Calculated properties

| Crystal | System | Functional | Remark | Hf 4f7/2 BE (vs. E_vac of the adsorbate-free surface, one-point calibration to experiment) [eV] |
|---|---|---|---|---|
| amorphous HfO2 surface with OH at an areal density of 6.7 nm⁻² | surface Hf atom (bonded to 6 O, and to O of the adsorbate; 3.1 Å below the adsorbate-free surface's top heavy atom) beside intact adsorbed MoO2Cl2, adsorption density 0.84 nm⁻² | HSE06 ΔSCF on r²SCAN+rVV10 geometries | its lab check passed, but had no case like this; one small patch, and a learned potential made the glass; its calibration, in a metal, may not carry over; less sure for a transition metal in a compound | 21.11 |